When TeCl in C2/m is calculated with HSE06+D3(BJ), the volume is 28.1 Å³/atom.

When TaW2Ru2 in I4/mmm is calculated with MACE-MPA-0 (machine-learned potential), the lowest optical phonon at the zone centre (negative if imaginary) is 67.51 cm⁻¹.

We ran HISS+SOC on K2ThSb2 in P-3m1 and found that its lowest optical phonon at the zone centre (negative if imaginary) is 78.26 cm⁻¹.

When PtSi2 in Pnnm is calculated with TPSS, the volume is 15.9 Å³/atom.

We ran rVV10 on Li2TeBr6 in R-3 and found that its volume is 27.6 Å³/atom.

When BaMg3SnN4 in Cm is calculated with PET-OMat-S (machine-learned potential), the bulk modulus is 96 GPa.

When CsKScBiSe4 in P2/m is calculated with WC, the electron effective mass is 0.38 m_e.

We ran HISS on YPt2Si2 in I4/mmm and found that its volume is 16.9 Å³/atom.

When ScBiSb2Se2Te4 in Pm ((010) plane strained biaxially by +1%) is calculated with vdW-DF-C09, the energy relative to the unstrained cell is 1.446 meV/atom and the mean in-plane stress, positive in tension is 0.767 GPa.

When Hg3ZnSe2Te2 in R3m is calculated with DFT-PBEsol, the volume is 30.0 Å³/atom.

When SiCl3 in R-3 is calculated with PET-OMAD-S+D3(BJ) (machine-learned potential), the lowest optical phonon at the zone centre (negative if imaginary) is 33.10 cm⁻¹.

When V2WTi in Fm-3m (at 3 GPa) is calculated with SevenNet-0 (machine-learned potential) (remark: without LO-TO splitting), the highest zone-center phonon is 181 cm-1.

We ran r²SCAN+rVV10 on L12 VNi3 in Pm-3m and found that its density of states within about 0.2 eV of the Fermi level is 0.991 states/eV per atom, its mean Fermi velocity is 1.886 10⁵ m/s, its spin polarisation near the Fermi level is 93.33 % and its largest spin moment on one atom is 1.089 μB.

When BeAg2GeS4 in I-42m is calculated with DFT-PBEsol, the bulk modulus is 74 GPa.

We ran rev-vdW-DF2 on Ba4P2FBr in P2/m (remark: doubtful) and found that its electron effective mass is 0.48 m_e.

We ran r²SCAN+rVV10 on r-boron nitride in R3m (uniaxial strain ε = -1.5% along [11-20]) and found that its mean transverse strain is 0.144 %.